Computed values

Calculations on Na2Sb2TeSe3 (Pm) (-3% biaxial strain in the (001) plane, other dimensions held) with HSE06@PBE yield a calculated minimum direct band gap of 1.538 eV.